Computed values

Formula  Space group  System  Functional  Surface energy [J/m²]
trigonal MgBa₂H₆(101̄0) surface  P3̄m1  outermost layer BaH, subsurface 2 H  r²SCAN  0.6
tetragonal TlGd(100) surface  P4/mmm  outermost layer half a layer of Gd, subsurface Tl  r²SCAN  1.1
Ba4Bi3  I-43d  (110) surface, ending in half a plane of Ba over Bi  r²SCAN+rVV10  0.6
CuFeO3  R-3  (10-11) surface, ending in O over Cu, O and Fe  r²SCAN+U  1.5
brownmillerite In₂Sr₂O₅(010) surface  Ima2  outermost layer half a layer of O, subsurface O  r²SCAN  1.1
trirutile WCr₂O₆(001) surface  -  outermost layer CrO₂, subsurface WO₂  r²SCAN+U  1.7
triclinic Ca₅Ge₃O₁₁(010) surface  P1̄  outermost layer 2 O (out of GeO₂), subsurface Ca, Ge (out of GeO₂) and O  r²SCAN  0.8
tetragonal NdB₄ (neodymium tetraboride)  P4/mbm  (100) face, outermost layer NdB, subsurface B  r²SCAN  2.4
Fe3Co4Si  I4/mmm  (101) surface, ending in half a plane of Si over Co  r²SCAN  2.8
tetragonal GaInCa₂N₂(100) surface  P4mm  outermost layer half a layer of CaInN, subsurface CaGaN  r²SCAN  0.9
monoclinic In₃RbS₅(101) surface  P2/m  outermost layer half a layer of Rb, subsurface Rb and S  r²SCAN+rVV10  0.4
cubic Ti₃ZrN₄(110) surface  Pm3̄m  outermost layer half a layer of Ti₂N₂, subsurface ZrTiN₂  r²SCAN  2.1
ζ-Sn₃Cu₁₀(101̄0) surface  P6₃/m  outermost layer 2 Cu, subsurface Cu₅Sn  r²SCAN  1.1
distorted rutile molybdenum dioxide(111̄) surface  -  outermost layer O, subsurface O and Mo₄O₄  r²SCAN  1.6
rhombohedral Au₃PdMg₄(011̄8) surface  R3̄m  outermost layer Au3PdMg4, subsurface Au3PdMg4  r²SCAN  1.0
tetragonal Pd₂LaSbP(101) surface  P4/nmm  outermost layer La, subsurface PdP  r²SCAN  0.9
K6CdO4  P63mc  (10-10) surface, ending in K over 2 K  r²SCAN  0.3
B2 barium selenide(111) surface  -  outermost layer half a layer of Ba, subsurface Se  r²SCAN+rVV10  0.6
orthorhombic CoSO₄ (cobalt sulfate)  Cmcm  (001) face, outermost layer half a layer of Co, subsurface O  r²SCAN+U  0.8
monoclinic ScVO₈Se₂(011) surface  P2₁/c  outermost layer half a layer of O, subsurface Se, O, O, half a layer of O and ScO  r²SCAN  0.4
ytterbium ruthenate pyrochlore(100) surface  -  outermost layer half a layer of Yb₂Ru₂, subsurface O  r²SCAN  2.1
Ag3Sn  I4/mmm  (112) surface, ending in Ag3Sn over Ag3Sn  r²SCAN  0.6
rhombohedral barium bismuthate(112̄0) surface  -  outermost layer O, subsurface O and O  r²SCAN  0.7
Rb2CrO4  Pnma  (001) surface, ending in Rb over 2 O  r²SCAN  0.2